Calculated properties

LiAlS₂ (space group I-42d)
functional: hybrid DFT (HSE06)
Debye temperature (elastic): 423.9 K

ReCo₃ (space group P6₃/mmc)
functional: DFT-PBEsol
Debye temperature (elastic): 494.3 K

GaAl3P3As (space group P3m1)
functional: DFT-PBEsol
Debye temperature (elastic): 449.2 K

InAlPSb (space group Pmc2₁)
functional: PET-OMAD-S (machine-learned potential)
Debye temperature (elastic): 265.9 K